Computed values

compound & system & method & remark & result \\
\hline
interfacial In occupying an Ge-or-Si site in the NiSi$_{0.5}$Ge$_{0.5}$(010)/Si$_{0.5}$Ge$_{0.5}$(001) contact & 1.62×10¹⁴ cm⁻² & HSE06 hybrid DFT & an idealized interface; the same calculation in r2SCAN failed its lab check & n-type Schottky barrier height 0.78 eV; Schottky barrier height to p-type material, φ$_{Bp}$ 0.14 eV \\
Pmmn CuTe(001) on Cmc21 Gd3GaO6(110) & - & r2SCAN+rVV10 & this method failed a lab check: work of separation & W$_{sep}$ 0.38 J m-2 \\
Hg$_{0.25}$Mg$_{0.75}$S$_{0.0625}$Se$_{0.9375}$/In$_{0.5}$Al$_{0.4375}$Ga$_{0.0625}$P$_{0.8125}$Sb$_{0.1875}$ (substrate: Zn$_{0.1875}$Mg$_{0.8125}$Se(110)) & - & HSE06 + SOC & this method failed a lab check: barrier for electrons & band offset CBM(second layer) − CBM(first layer) 0.419 eV \\
Cmc2$_1$ BaMgF$_4$(010)/I$\bar{4}$2d CdGeAs$_2$(110) junction & - & r2SCAN+rVV10 with HSE06 band edges & - & band offset VBM(film) − VBM(substrate) -5.64 eV; band offset CBM(film) − CBM(substrate) 3.37 eV \\
In$_x$Al$_{1-x}$As (x = 0.125)/Ge (substrate: Ge(110)) & - & HSE06 + SOC & - & band offset VBM(first layer) − VBM(second layer) -1.058 eV; theoretical band gap of the first layer 1.811 eV; theoretical band gap of the second layer 0.716 eV \\
a-Al$_{0.6}$Mg$_{0.4}$O$_{1.3}$ in contact with SiGe & - & r2SCAN meta-GGA & a learned potential made the glass; this method failed its lab check & dielectric layer mass density 2.862 g/cc; high-frequency dielectric constant of the insulator 2.675 \\
MgO(110) (rock salt type)/In(101) interface & - & r2SCAN+rVV10 with HSE06 band edges & - & Φ$_{Bn}$ 2.81 eV \\
Pm$\bar{3}$m NbIr$_3$(111) on a P6$_3$/mmc WSe$_2$(0001) substrate & - & r2SCAN+rVV10 & - & d$_{min}$ (film–substrate) 2.53 Å; interface dipole 1.04 eV \\
Fm$\bar{3}$m ZrO$_2$(111)/R$\bar{3}$m KLaO$_2$(0001) junction & - & r2SCAN+rVV10 with HSE06 band edges & - & band offset VBM(film) − VBM(substrate) -3.96 eV; band offset CBM(film) − CBM(substrate) -4.09 eV \\
Sn/AlN(10$\bar{1}$0) & - & r2SCAN with HSE06 band edges & this method failed its lab check & Φ$_{Bn}$ 2.48 eV; Φ$_{Bp}$ 3.13 eV \\
Mg/GaAs(100) & - & r2SCAN meta-GGA & - & γ$_{int}$ -0.12 J m-2 \\
Fm$\bar{3}$m YP(100) on a Pm$\bar{3}$m Ba$_3$SnO(100) substrate & - & r2SCAN+rVV10 & - & W$_{sep}$ 1.26 J m-2; d$_{min}$ (film–substrate) 2.53 Å; contact potential 1.41 eV \\
Cmcm Pd3S(110) on Fd-3m MgAl2O4(110) & - & r2SCAN+rVV10 & - & d$_{min}$ (film–substrate) 2.08 Å; interface dipole 0.67 eV \\
crystalline Ti3AlC4 on amorphous Al2O3 with 4.5 O/nm² between them & - & r2SCAN meta-GGA & a learned potential made the glass & work function of the separated electrode 4.567 eV \\
Cmcm NiB(010) on Fm-3m PbSe(100) & - & r2SCAN+rVV10 & this method failed a lab check: work of separation & W$_{sep}$ 0.90 J m-2 \\
Si→As substitution at the PtSi(110)/Si(111) junction interface & 0.65×10¹⁴ cm⁻² & r2SCAN meta-GGA & a nearly equal site gives another shift; the Fermi level reaches a band edge; an idealized interface; this method failed its lab check & ΔΦ$_{Bn}$ (doped − undoped) -0.21 eV \\
I-42d CuPN2(101) on Im-3 IrAs3(100) & - & r2SCAN+rVV10 with HSE06 band edges & - & band offset VBM(film) − VBM(substrate) -1.65 eV; band offset CBM(film) − CBM(substrate) 0.91 eV \\
Pm$\bar{3}$n V$_3$Ge(111) on a P6$_3$/mmc Hf$_3$Al$_3$C$_5$(0001) substrate & - & r2SCAN+rVV10 & - & W$_{sep}$ 3.91 J m-2; d$_{min}$ (film–substrate) 2.31 Å; contact potential 0.64 eV \\
Amm2 BaTiO3(100) on P63/mmc K3P(0001) & - & r2SCAN+rVV10 & - & W$_{sep}$ 1.09 J m-2; d$_{min}$ (film–substrate) 2.38 Å; interface dipole 1.87 eV \\
Fm$\bar{3}$m Ag(110) on a F$\bar{4}$3m AlAs(110) substrate & - & r2SCAN+rVV10 & - & d$_{min}$ (film–substrate) 2.56 Å; interface dipole -0.51 eV \\
FeB$_4$/c-BN(110) & - & r2SCAN meta-GGA & - & γ$_{int}$ 4.54 J m-2 \\
V$_2$AlC/α-Ga$_2$O$_3$(0001) & - & r2SCAN with HSE06 band edges & this method failed its lab check & Φ$_{Bn}$ 0.78 eV; Φ$_{Bp}$ 3.84 eV \\
RhSi on Si(001), with segregated Li & - & r2SCAN with HSE06 band edges & this method failed its lab check & Φ$_{Bn}$ 0.65 eV; Φ$_{Bp}$ 0.47 eV \\
Si→Te substitution at the Ti$_5$Si$_3$(10$\bar{1}$1)/Si(001) junction interface & 1.69×10¹⁴ cm⁻² & r2SCAN meta-GGA & the contact is strongly strained; a lone dopant may differ; an idealized interface; this method failed its lab check & interface segregation energy E$_{seg}$ with respect to bulk Si -1.25 eV; segregation energy from bulk Ti$_5$Si$_3$ -0.38 eV \\